crystal & symmetry & case & functional & remark & defect formation energy [eV] \\
\hline
Au1 Ba1 In3 & #107 & neutral Ba on the In site (Ba_In) (4-fold site), 25 atoms per supercell, pure elements as reference & r2SCAN+D4 & - & 0.61 \\
Bi2 Ge1 Te1 Y4 & #10 & neutral missing Bi atom (v_Bi) (site 1 of 2), 32 atoms per supercell, pure elements as reference & r2SCAN & - & 2.89 \\
Hf6 In2 Pd1 & #189 & neutral Hf on the In site (Hf_In), 27 atoms per supercell, pure elements as reference & r2SCAN & - & 0.84 \\
As2 Si2 Ta1 V1 & #99 & neutral missing Si atom (Va_Si), 24 atoms per supercell, pure elements as reference & r2SCAN & - & 1.96 \\
Mg4STe3 & Pmm2 & neutral S vacancy, 32-atom cell, from the pure elements & MS1 & doubtful: it includes the strain energy of another functional's geometry & 4.45 \\
Pt1 Se10 Sn4 & #164 & neutral Pt on the Sn site (Pt_Sn) (site 1 of 2), 45 atoms per supercell, pure elements as reference & r2SCAN & doubtful: it includes the strain energy of another functional's geometry & -0.46 \\
S1 Te1 W1 & #187 & neutral S on the W site (S_W) (next to 6 S), 24 atoms per supercell, pure elements as reference & r2SCAN+D3(BJ) & - & 4.80 \\
Au1 Ga5 Te8 & #5 & neutral missing Ga atom (v_Ga) (site 4 of 4), 56 atoms per supercell, pure elements as reference & PBEsol & - & 1.72 \\